First-principles data

Crystal & System & Method & Remark & Result \\
\hline
regular Al-O bond near the interface of Al2O3 on cation-terminated In0.5Ga0.5As(001) & 1.3 Å into the amorphous Al2O3 from interface 1, the upper cation-terminated (001) face of In0.5Ga0.5As against Al2O3, total charge 0, reaction: among the atoms of Al-O + H2, a step that breaks Ga-O, O-Al, O-Al and H-H and forms Ga-H, In-O and O-H & HSE06 & one path at one site in one model; the start differs between HSE06 and r2SCAN; not checked against measurements & energy of the initial state with respect to the neutral site plus free H$_2$ 0.07 eV \\
near-interfacial V_O in model 2 of an amorphous SiO$_2$/InGaZnO$_4$ bilayer, both layers amorphous & 1.2 Å into the amorphous InGaZnO4 from interface 1, total charge 0, reaction: the O vacancy + H2 → 2 H on its cations & HISS & one path at one site in one model; an end point may not be fully relaxed; not checked against measurements & energy of the initial state with respect to the neutral site plus free H$_2$ 0.15 eV; energy at the top of the minimum-energy path relative to the unreacted neutral site and isolated H$_2$ 1.37 eV \\
a regular Al-O bond near the interface of Al2O3 on Al0.25Ga0.75N(0001) & 1.6 Å into the amorphous Al2O3 from interface 1, the Ga face, (0001), of Al0.25Ga0.75N against Al2O3, total charge 0, reaction: Al-O + H2 → Al-H + H-O & r2SCAN+rVV10 & one path at one site in one model; not checked against measurements & energy of the initial state with respect to the neutral site plus free H$_2$ 1.64 eV; energy at the top of the minimum-energy path relative to the unreacted neutral site and isolated H$_2$ 2.03 eV \\
vacant O site near the boundary between non-crystalline HfO$_2$ and non-crystalline SiO$_2$ & 2.0 Å into the amorphous HfO2 from interface 1, total charge 0, reaction: among the atoms of the O vacancy + H2, a step that breaks Hf-H, Hf-O, Hf-H, Hf-O, Hf-O and Hf-H and forms Hf-O, Hf-H, Hf-O, Hf-O, Hf-O, Hf-O, Hf-H, Hf-H and O-Si & RPBE & one path at one site in one model; may include a change elsewhere in the stack; the start was held apart, and is no minimum; the start differs between HSE06 and r2SCAN; not checked against measurements & energy of the initial state with respect to the neutral site plus free H$_2$ 0.62 eV \\
vacant O site near the boundary between non-crystalline Al$_2$O$_3$ and non-crystalline InGa$_3$Zn$_2$O$_8$ & 1.3 Å into the amorphous Al2O3 from interface 2, total charge 0, reaction: the O vacancy + H2 → 2 H on its cations & r2SCAN+rVV10 & one path at one site in one model; not checked against measurements & energy of the initial state with respect to the neutral site plus free H$_2$ 0.92 eV; energy at the top of the minimum-energy path relative to the unreacted neutral site and isolated H$_2$ 1.12 eV; final-state energy relative to the isolated neutral site and gas-phase H$_2$ -0.43 eV \\
an O vacancy near the interface of amorphous HfO2 on amorphous In2O3 & 1.0 Å into the amorphous HfO2 from interface 1, total charge 0, reaction: the O vacancy + H2 → 2 H on its cations & r2SCAN+rVV10 & one path at one site in one model; an end point may not be fully relaxed; may include a change elsewhere in the stack; not checked against measurements & energy of the initial state with respect to the neutral site plus free H$_2$ 0.92 eV \\
a regular Si-O bond near the interface of Al2O3 on Si(001) & 0.0 Å into the Si from interface 1, the upper (001) face of Si against Al2O3, total charge 0, reaction: Si-O + H2 → Si-H + H-O & HISS & one path at one site in one model; not checked against measurements & energy of the initial state with respect to the neutral site plus free H$_2$ 0.16 eV; energy at the top of the minimum-energy path relative to the unreacted neutral site and isolated H$_2$ 2.69 eV; final-state energy relative to the isolated neutral site and gas-phase H$_2$ 1.97 eV \\
O vacancy near the interface of Hf$_{0.5}$Zr$_{0.5}$O$_2$/SiO$_2$ on Si(001) & 0.1 Å into the amorphous SiO2 from interface 2, the first interface of SiO2 with Hf0.5Zr0.5O2, total charge 0, reaction: the O vacancy + H2 → 2 H on its cations & r2SCAN & one path at one site in one model; not checked against measurements & energy of the initial state with respect to the neutral site plus free H$_2$ 0.63 eV; energy at the top of the minimum-energy path relative to the unreacted neutral site and isolated H$_2$ 0.95 eV; final-state energy relative to the isolated neutral site and gas-phase H$_2$ -1.54 eV \\
a regular Si-N bond near the interface of Si3N4 on the polar faces of GaN & 1.1 Å into the amorphous Si3N4 from interface 2, the N face, (000-1), of GaN against Si3N4, total charge 0, reaction: Si-N + H2 → Si-H + H-N & r2SCAN+rVV10 & one path at one site in one model; the bonds that change differ from those named; not checked against measurements & energy of the initial state with respect to the neutral site plus free H$_2$ 0.01 eV; energy at the top of the minimum-energy path relative to the unreacted neutral site and isolated H$_2$ 2.42 eV; final-state energy relative to the isolated neutral site and gas-phase H$_2$ 0.20 eV \\
vacant O site near the boundary between non-crystalline ZrO$_2$ and non-crystalline Al$_2$O$_3$ & 0.1 Å into the amorphous Al2O3 from interface 1, total charge 0, reaction: the O vacancy + H2 → 2 H on its cations & r2SCAN & one path at one site in one model; the start was held apart, and is no minimum; the H2 is bound to the site; not checked against measurements & energy of the initial state with respect to the neutral site plus free H$_2$ 0.71 eV \\
a regular Si-N bond near the interface of Si3N4 on Si(001) & 0.5 Å into the Si from interface 1, total charge 0, reaction: Si-N + H2 → Si-H + H-N & r2SCAN+rVV10 & one path at one site in one model; not checked against measurements & energy of the initial state with respect to the neutral site plus free H$_2$ 0.07 eV; energy at the top of the minimum-energy path relative to the unreacted neutral site and isolated H$_2$ 1.56 eV; final-state energy relative to the isolated neutral site and gas-phase H$_2$ 0.07 eV \\
an O vacancy near the interface of HfO2/SiO2 on Si0.75Ge0.25(001) strained to Si & 2.6 Å into the amorphous SiO2 from interface 1, the upper (001) face of Si0.75Ge0.25 against SiO2, total charge 0, reaction: among the atoms of Si-Si + H2, a step that breaks H-H and forms Hf-O, Si-H and Si-H & HISS & one path at one site in one model; the reactants have a lower arrangement; not checked against measurements & energy of the initial state with respect to the neutral site plus free H$_2$ 0.27 eV \\
regular Zn-O bonding site near the all-amorphous interface of HfO$_2$ on InGaZnO$_4$ & 0.4 Å into the amorphous HfO2 from interface 1, total charge 0, reaction: Zn-O + H2 → Zn-H + H-O & r2SCAN+rVV10 & one path at one site in one model; the reactants have a lower arrangement; not checked against measurements & energy of the initial state with respect to the neutral site plus free H$_2$ 1.33 eV \\
regular homopolar Ge-Ge bond near the GeO$_2$/Ge(001) interface & 1.1 Å into the Ge from interface 1, total charge 0, reaction: Ge-Ge + H2 → Ge-H + H-Ge & HISS & one path at one site in one model; the reactants have a lower arrangement; not checked against measurements & energy of the initial state with respect to the neutral site plus free H$_2$ 0.73 eV \\
regular Hf-O bonding site near the all-amorphous interface of HfO$_2$ on InGaZn$_4$O$_7$ & 0.9 Å into the amorphous HfO2 from interface 1, total charge 0, reaction: Hf-O + H2 → Hf-H + H-O & HISS & one path at one site in one model; an end point may not be fully relaxed; the path dips below its start; not checked against measurements & energy of the initial state with respect to the neutral site plus free H$_2$ 1.65 eV \\
vacant O site near the boundary between non-crystalline HfO$_2$ and non-crystalline InGa$_3$Zn$_2$O$_8$ & 1.0 Å into the amorphous HfO2 from interface 1, total charge 0, reaction: the O vacancy + H2 → 2 H on its cations & HISS & one path at one site in one model; the H2 is bound to the site; an end point may not be fully relaxed; the reactants have a lower arrangement; not checked against measurements & energy of the initial state with respect to the neutral site plus free H$_2$ 0.02 eV \\
regular Zn-O bonding site near the all-amorphous interface of Al$_2$O$_3$ on InGaZn$_4$O$_7$ & 0.1 Å into the amorphous InGaZn4O7 from interface 2, total charge 0, reaction: Zn-O + H2 → Zn-H + H-O & RPBE & one path at one site in one model; not checked against measurements & energy of the initial state with respect to the neutral site plus free H$_2$ 1.08 eV; energy at the top of the minimum-energy path relative to the unreacted neutral site and isolated H$_2$ 1.99 eV; final-state energy relative to the isolated neutral site and gas-phase H$_2$ 1.06 eV \\
single O vacancy in the near-interface region of an amorphous Al$_2$O$_3$/($\bar{2}$01)-oriented β-Ga$_2$O$_3$ structure & 0.7 Å into the amorphous Al2O3 from interface 2, total charge 0, reaction: the O vacancy + H2 → 2 H on its cations & RPBE & one path at one site in one model; not checked against measurements & energy of the initial state with respect to the neutral site plus free H$_2$ 2.00 eV; energy at the top of the minimum-energy path relative to the unreacted neutral site and isolated H$_2$ 2.30 eV; final-state energy relative to the isolated neutral site and gas-phase H$_2$ 0.96 eV \\
vacant O site near the boundary between non-crystalline HfO$_2$ and non-crystalline In$_3$GaZn$_2$O$_8$ & 1.4 Å into the amorphous HfO2 from interface 2, total charge 0, reaction: the O vacancy + H2 → 2 H on its cations & HSE06 & one path at one site in one model; not checked against measurements & energy of the initial state with respect to the neutral site plus free H$_2$ 0.99 eV; energy at the top of the minimum-energy path relative to the unreacted neutral site and isolated H$_2$ 1.19 eV; final-state energy relative to the isolated neutral site and gas-phase H$_2$ -0.11 eV \\